[optB88-vdW] ordered Sn0.5Si0.4Ge0.1 (Cm, no. 8) (remark: doubtful: it includes the strain energy of another functional's geometry): formation energy referenced to the Cm phases of SnGe and SnSi = 11.10 meV/atom
[HSE06] ordered Sn0.5Si0.1Ge0.4 (Cm, no. 8) (remark: doubtful: it includes the strain energy of another functional's geometry): formation energy referenced to the Cm phases of SnGe and SnSi = 3.536 meV/atom